Computed values

r2SCAN gives TiRu7 (P-6m2) a density of 11.38 g cm⁻³, a mean nearest-neighbour distance of 2.644 Å, a lattice constant a of 2.721 Å, a cell parameter along the c axis of 17.20 Å and an average distance from the Ti site to its 12 nearest neighbors of 2.728 Å.
PBEsol predicts that rhombohedral Ba2AgN (#160) has a minimum optical phonon frequency ω_min at the Γ point (imaginary modes negative) of 54.49 cm^-1.
r²SCAN+rVV10 gives TlInSeBr6 (I-4) (remark: doubtful: it includes the strain energy of another functional's geometry) a ΔHf of -0.69 eV per atom.
r2SCAN gives tetragonal BaCaGa (#129) a density of states N(E) averaged over approximately EF ± 0.2 eV of 0.635 states/eV per atom, a polarization-averaged intraband plasma energy of 3.353 eV, a free-carrier plasma energy in the ab plane of 3.974 eV, a Drude plasma frequency for light polarized along c of 1.463 eV, a directionally averaged resistivity–mean free path product of 22.58 10⁻¹⁶ Ω m² and a bulk resistivity × MFP, basal plane of 16.91 10⁻¹⁶ Ω m².
r2SCAN predicts that beta-MoB (Cmcm) (+2.4% biaxial strain in the (100) plane) has a minimum optical phonon frequency ω_min at the Γ point (imaginary modes negative) of 194.8 cm^-1.
MS1 predicts that NaDyS2 (R-3m) (-2% biaxial strain in the (11-20) plane) has a total magnetic moment per atom of 1.25 μ_B/atom.
r2SCAN gives tetragonal VNbCN (#129) an atomic volume of 10.0 Å³/atom.
HSE06 gives rhombohedral Ag3SeF (#146) (constrained to the Ag3SF lattice) a theoretical minimum direct energy gap of 1.775 eV.